Computed values

With r²SCAN+rVV10, we obtain for C8H20Br2CoO6 in P-1 a magnetic moment per atom of 0.1 μ_B/atom. With r²SCAN+rVV10, we obtain for Cl5 In2 Pr1 in No. 62 a shear modulus of 10.8 GPa, a Young's modulus (Y) of 28.3 GPa, a Poisson's ratio ν of 0.31, a density of 4.10 g/cm³, an inverse volume compressibility of 23.3 GPa and a universal anisotropy of 0.87. With r²SCAN+rVV10, we obtain for the 119Sn Mössbauer spectrum of GaSn4Te5 in Immm a mean isomer shift δ with respect to CaSnO3 or SnO2 of 3.32 mm/s. Calculations on Ge1 O4 Sr2 in No. 70 with r²SCAN yield an average atomic basin volume of strontium from Bader analysis of 17.7 Å³, an average atomic basin volume of germanium from Bader analysis of 8.3 Å³ and an average atomic basin volume of oxygen from Bader analysis of 17.1 Å³. With r²SCAN, we obtain for Au2 Ce1 In4 in No. 62 a 5s orbital population per In atom (occupied states) of 1.2, an occupied In 5s band centre relative to EF of -5.76 eV, a 5p orbital population per In atom (occupied states) of 2.1 and an occupied In 5p band centre relative to EF of -3.34 eV. With r²SCAN shifted to the HSE06 gap, we obtain for Cr1 Si2 in No. 70 a refractive index na at 589 nm of 5.85, an index of refraction along b at a wavelength of 589 nm of 4.71 and a refractive index n in the crystallographic c direction at λ = 589 nm of 4.75. As measured, Cr1 Si2 (P6222) has a refractive index of 5.462 (at 1549.8 nm, polycrystalline film) and a refractive index of 5.697 (at 13776 nm, polycrystalline film). With r²SCAN+rVV10, we obtain for Cu1 Gd1 Se2 Sr1 Te1 in No. 63 a 5d orbital population per Gd atom (occupied states) of 1.9, a 4f orbital population per Gd atom (occupied states) of 7.1, a centroid of the occupied Gd 4f PDOS (E_VBM = 0) of -5.27 eV, a 3d orbital population per Cu atom (occupied states) of 9.8, a centroid of the occupied Cu 3d PDOS (E_VBM = 0) of -2.16 eV and a 5s orbital population per Te atom (occupied states) of 1.7. With HSE, we obtain for C12H20Ge2O2 in No. 14 a computed lowest direct bandgap of 2.71 eV and a computed electronic band gap Eg with SOC included of 2.64 eV. With r²SCAN+U, we obtain for Co1 Mg1 O7 P2 in No. 2 an E(VB) − E(VB−1) in the spin channel of the valence-band maximum of 0.00 eV. With r²SCAN+rVV10, we obtain for Ca1 Ce2 Cs2 Se6 in No. 12 an elastic constant C46 of 5.8 GPa. Calculations on Cr13 Mn2 S20 in No. 2 with r²SCAN yield a density of states at the Fermi level of 0.12 per eV per atom. Calculations on Mo1 Nb2 Ti1 in No. 123 with r²SCAN yield a density of states at the Fermi level of 1.21 per eV per atom.